DFT results

Sc3NiAl3Si2 (P-62m); PBEsol+DMFT; calculated band gap 0.0 eV